{"compound": "bare monoclinic HfO2(-111)", "system": "surface Hf atom (bonded to 6 O, and to N of the adsorbate; 0.9 Å below the adsorbate-free surface's top heavy atom; one of 3 alike) beside the adsorbed product of the step Sn(NMe2)4 → Sn(NMe2)3* + NMe2*, coverage 0.76 per nm²", "method": "HSE06 ΔSCF on r2SCAN+rVV10 geometries", "remark": "its lab check passed, but had no case like this; its calibration, in a metal, may not carry over; the product may have lower forms; less sure for a transition metal in a compound", "core-level Hf 4f7/2 binding energy (from the vacuum level of the adsorbate-free surface, calibrated to one measured line) [eV]": 21.60}